{"formula": "tetragonal W2N", "sg": "I4_1/amd, no. 141", "case": "interstitial cobalt diffusion", "xc": "DFT-r2SCAN", "net Bader charge of the Co atom in the transition state [e]": -0.15, "local magnetic moment on Co in the transition state [Bohr magnetons]": 0, "defect relaxation volume in the saddle-point configuration [Å3]": 17.2, "closest Co-N contact in the saddle-point configuration [Å]": 2.01, "closest Co-W contact in the saddle-point configuration [Å]": 2.14}
{"formula": "clean Si0.75Ge0.25(001)-2×1", "case": "band of the rock of PH2 bonded to Si (one mode per cell) at the reacting site after the step PH3(g) → PH2* + H* (at the two atoms of one dimer (bare Si and bare Si)), 2.4 nm² cell", "xc": "r2SCAN+rVV10", "remark": "not checked against measurements; the product may have lower forms", "infrared intensity I⊥ (per cell, field perpendicular to the surface plane) [km/mol]": 2.3}
{"formula": "reaction AlH(CH3)2* → Al(CH3)2* + H* on Al-terminated γ-TiAl(110) precovered with 4.4 N(CH3)2 per nm²", "case": "supercell area of 1.37 nm²", "xc": "harmonic transition-state theory on r2SCAN+rVV10//rev-vdW-DF2", "remark": "the same calculation in rev-vdW-DF2 missed its lab check on clean surfaces' barriers; the layer rearranges into a higher form than its reference, and a lower one may exist; an adsorbed state may be short-lived; the slab's lower magnetic state isn't used", "log10 of the forward rate constant in s⁻¹ at 200 °C": 13.0, "log10 of the forward rate constant in s⁻¹ at 300 °C": 13.1, "log10 of the forward rate constant in s⁻¹ at 400 °C": 13.1}
{"formula": "indium in place of an molybdenum atom in amorphous MoN", "case": "unweighted average over sites", "xc": "PBEsol on r2SCAN geometries", "remark": "not checked against measurements; a learned potential made the glass", "formation energy of the substitutional atom, bulk In and Mo references [eV]": 2.50}
{"formula": "hexagonal La2O3", "sg": "P-3m1, no. 164", "case": "pair made of a germanium atom occupying a lanthanum lattice site and a silicon atom occupying a lanthanum lattice site, charge +1, spin 1/2, about C1 symmetry, nucleus: O with 1 Si at 1.67 Å and 2 La at 2.42 to 2.43 Å, 2.77 Å from the atom with the most spin", "xc": "DFT-HSE06", "remark": "this charge is never the stable one", "site-projected net spin of p character (PAW sphere) [electrons]": 0.030}
{"formula": "MoOCl4 on Al-precovered Mo(321) (5.4 Al/nm²)", "case": "supercell area of 1.11 nm²", "xc": "rev-vdW-DF2", "remark": "an adsorbed state may be short-lived; it may split as it lands", "molybdenum–oxygen bond length in the adsorbate [Å]": 2.11}
{"formula": "AlN", "case": "silver atom occupying an aluminum lattice site, total magnetic moment 1 μB for q = -1 and 0 μB for q = -2", "xc": "DFT-HSE06", "offset ΔQ of the potential energy curve minima for charge states -1 and -2 [amu^½ Å]": 1.93, "maximum displacement of any atom between the q = -1 and q = -2 geometries [Å]": 0.23}
{"formula": "Si substituting for Mo at the coincidence interface of tetragonal MoSi2(110) with two sheets of graphene", "case": "one antisite atom per 0.71 nm², matched at 4:13 surface cells, rotated by 13.9°, graphene strained by 2.1% and 1.8%", "xc": "rev-vdW-DF2", "remark": "not checked against measurements; an idealized interface, with no sites tried inside the graphene", "energy of the solute at its most stable segregation site minus that on a substitutional site in bulk MoSi2 [eV]": -3.94}